First-principles data

formula, symmetry, system, theory, remark, result
monoclinic hafnium dioxide, P2₁/c, "Cuᵢ–S_O pair, energetically preferred configuration in each charge state", DFT (r2SCAN), not checked against measurements, "lowest principal value of the elastic dipole (positive if it expands the crystal) (charge -1, Fermi level at the valence band top) 15.7 eV; middle principal value of the elastic dipole (positive if it expands the crystal) (charge -1, Fermi level at the valence band top) 24.7 eV; highest principal value of the elastic dipole (positive if it expands the crystal) (charge -1, Fermi level at the valence band top) 33.8 eV"
Si2N2O, Cmc21, "C on N's site next to N on O's site, in its lowest form at each charge", DD-r2SCAN, not checked against measurements, lowest principal value of the elastic dipole (positive if it expands the crystal) (charge 0) -16.7 eV; middle principal value of the elastic dipole (positive if it expands the crystal) (charge 0) 2.1 eV; highest principal value of the elastic dipole (positive if it expands the crystal) (charge 0) 11.4 eV
diamond cubic elemental silicon, -, "Hᵢ–S_Si pair, energetically preferred configuration in each charge state", DD-r2SCAN, -, lowest principal value of the elastic dipole (positive if it expands the crystal) (charge 0) 2.1 eV; middle principal value of the elastic dipole (positive if it expands the crystal) (charge 0) 2.1 eV; highest principal value of the elastic dipole (positive if it expands the crystal) (charge 0) 3.9 eV
4H-carborundum, P6₃mc, "Fᵢ–V_Si pair, energetically preferred configuration in each charge state", DFT (r2SCAN), the spin is unsure; not checked against measurements, lowest principal value of the elastic dipole (positive if it expands the crystal) (charge 0) 8.8 eV; middle principal value of the elastic dipole (positive if it expands the crystal) (charge 0) 8.8 eV; highest principal value of the elastic dipole (positive if it expands the crystal) (charge 0) 12.9 eV
monoclinic zirconium oxide, -, "Oᵢ–Ti_Zr pair, energetically preferred configuration in each charge state", hybrid DFT (HSE06), not checked against measurements, lowest principal value of the elastic dipole (positive if it expands the crystal) (charge 0) -9.5 eV; middle principal value of the elastic dipole (positive if it expands the crystal) (charge 0) 2.3 eV; highest principal value of the elastic dipole (positive if it expands the crystal) (charge 0) 5.6 eV
cubic Y2O3, Ia-3, "Hf on Y's site next to a vacancy of O, in its lowest form at each charge", HSEsol, not checked against measurements, "lowest principal value of the elastic dipole (positive if it expands the crystal) (charge -1, Fermi level at the valence band top) -3.8 eV; middle principal value of the elastic dipole (positive if it expands the crystal) (charge -1, Fermi level at the valence band top) 0.5 eV; highest principal value of the elastic dipole (positive if it expands the crystal) (charge -1, Fermi level at the valence band top) 2.4 eV"
rhombohedral LaAlO3, R-3c, "interstitial Ge, in the lowest form on its migration path", DFT-PBEsol, "rough, as the host's stress is far from linear; a rival form or path lies close; not checked against measurements", "lowest principal value of the elastic dipole (positive if it expands the crystal) (charge +4, Fermi level at the valence band top) 19.1 eV; middle principal value of the elastic dipole (positive if it expands the crystal) (charge +4, Fermi level at the valence band top) 22.3 eV; highest principal value of the elastic dipole (positive if it expands the crystal) (charge +4, Fermi level at the valence band top) 41.3 eV"